Calculated properties

amorphous SiO2 with 4.1 OH per nm², band of the Si-O stretch of OH bonded to Si (mixed with the bend of OH bonded to Si; motion of the slab's own bonds; the higher in wavenumber of 2 such; one mode per cell) at the reacting site after the step O-H* + SiMe3(OMe) → O-SiMe2(OMe)* + CH4, 1.5 nm² cell
functional: rev-vdW-DF2
remark: not checked against measurements; one small patch, and a learned potential made the glass; the product may have lower forms
infrared band strength per cell for out-of-plane polarisation: 97 km/mol

Si(110) slab with H atoms on the remaining surface sites, band of the Si-H stretch of SiH bonded to three Si (2 modes per cell) at the reacting site after the step SnH4(g) → SnH3* + H* (at two bonded surface atoms (bare Si and bare Si)), computational cell 1.3 nm² in area
functional: PBEsol
remark: not checked against measurements; the product may have lower forms
infrared band strength per cell for out-of-plane polarisation: 11 km/mol

2×1-reconstructed (100) face of germanium with each row consisting of identically oriented SH–Ge–Ge–H dimers, band of the Hf-Cl stretch of Cl bonded to Hf (the higher in wavenumber of 2 such; one mode per cell) at the reacting site after the step S-H* + HfCl4 → S-HfCl3* + HCl, computational cell 1.3 nm² in area
functional: r²SCAN+rVV10
remark: not checked against measurements; the product may have lower forms
infrared band strength per cell for out-of-plane polarisation: 44 km/mol

hydroxyl-covered (0001) face of alpha-Al2O3 with 15.3 bridged OH groups/nm², band of the antisymmetric Al-O stretch of O bonded to two Al and Hf (mixed with the skeletal bend at Al bonded to six O; antisymmetric Al-O stretch of OH bonded to two Al; one mode per cell) at the reacting site after the step O-H* + Hf(OMe)4 → O-Hf(OMe)3* + MeOH, computational cell 1.4 nm² in area
functional: r²SCAN+rVV10
remark: not checked against measurements; the product may have lower forms; less sure, as it couples to atoms that were held
infrared band strength per cell for out-of-plane polarisation: 50 km/mol

bare (110)-oriented Mo, band of the C-H stretch of CH2 bonded to three Mo (the lower in wavenumber of 2 such; one mode per cell) at the reacting site after the step Me* → CH2* + H* (earlier: Me is adsorbed alone), computational cell 1.1 nm² in area
functional: PBEsol
remark: not checked against measurements; the product may have lower forms
infrared band strength per cell for out-of-plane polarisation: 0.6 km/mol

Ru(0001), with a quarter layer of O in hcp hollows (2×2), band of the Hf-N stretch of N bonded to two C and Hf (mixed with the rock of CH3 bonded to N; the higher in wavenumber of 2 such; one mode per cell) at the reacting site after the step Hf(NMe2)4 → Hf(NMe2)3* + NMe2*, computational cell 1.0 nm² in area
functional: PBEsol
remark: not checked against measurements; the product may have lower forms
infrared band strength per cell for out-of-plane polarisation: 0.0 km/mol

β-Si3N4(0001) with 6.0 NH2/nm² and 6.0 NH/nm², band of the scissor of NH2 bonded to Si (one mode per cell) at the reacting site before the step N-H* + SiHCl3 → N-SiHCl2* + HCl, computational cell 1.5 nm² in area
functional: rev-vdW-DF2
remark: not checked against measurements
infrared band strength per cell for out-of-plane polarisation: 28 km/mol

hydroxylated m-HfO2(001) surface at a bridging OH coverage of 7.6 nm⁻², band of the antisymmetric Hf-O stretch of O bonded to two Hf and Mo (mixed with the skeletal bend at Mo bonded to Cl and five O; skeletal bend at Hf bonded to seven O; one mode per cell) at the reacting site before the step O-H* + O-MoO2Cl* → (O)2MoO2* + HCl (earlier: MoO2Cl2 binds at O-H and loses Cl as HCl), computational cell 1.1 nm² in area
functional: PBEsol
remark: not checked against measurements; less sure, as it couples to atoms that were held; rough, from few k-points
total in-plane IR intensity per cell (both components added): 520 km/mol

bare (111)-oriented Ir, band of the antisymmetric C-H stretch of CH3 bonded to Ir (2 modes per cell) at the reacting site before the step Me* → CH2* + H* (earlier: Me is adsorbed alone), computational cell 1.0 nm² in area
functional: rev-vdW-DF2
remark: not checked against measurements
infrared band strength per cell for out-of-plane polarisation: 0.0 km/mol

amorphous InGaZnO4 with 6.9 OH per nm², band of the bend of OH bonded to Ga and Hf (the higher in wavenumber of 2 such; one mode per cell) at the reacting site after the step O-H* + HfCl4 → O-HfCl3* + HCl, 1.2 nm² cell
functional: PBEsol
remark: not checked against measurements; one small patch, and a learned potential made the glass; the product may have lower forms
infrared band strength per cell for out-of-plane polarisation: 94 km/mol

(110) face of zinc-blende ZnS covered with one H2S per outermost zinc atom, with one in three molecules dissociated into SH and H, band of the S-H stretch of SH bonded to Zn (one mode per cell) at the reacting site before the step S-H* + HfCl4 → S-HfCl3* + HCl, computational cell 1.2 nm² in area
functional: PBEsol
remark: not checked against measurements; rough, from few k-points
total in-plane IR intensity per cell (both components added): 12 km/mol